First-principles data

ordered In₀.₂₅Al₀.₇₅Sb (space group Pmm2, #25) (on the lattice of GaAl3Sb4) was studied in PBEsol, where its calculated band gap equals 0.00 eV.